DFT results

Task: estimate the hybrid DFT (HSE06) result for interstitial O in amorphous InGaZnO4 (at a site where it rests at charge 0 as a peroxide ion, with O bonded to Ga at 1.86 Å, Ga at 2.25 Å, and O bonded to Zn at 1.92 Å) (remark: a learned potential made the glass; not checked against measurements, and a related check on crystals missed; a single hole may be bound too weakly; one site in one model; includes a lasting rearrangement of the glass).
Answer: acceptor level (-/0) below E<sub>c</sub> 1.22 eV, double acceptor level (2-/-) below E<sub>c</sub> 1.32 eV, acceptor level (-/0) above E<sub>v</sub> 1.27 eV and double acceptor level (2-/-) above E<sub>v</sub> 1.16 eV